Within r²SCAN with semicore states, an O atom (bonded to 2 In and 1 Zn at 1.99 to 2.10 Å) in InGaZnO<sub>4</sub> (amorphous, quench rate = 270 K/ps) (non-defective cell, melt-quench realization 6) (remark: such values missed their lab check; a learned potential made the glass) is found to have a nuclear quadrupole coupling constant C_Q of ¹⁷O of 3.60 MHz.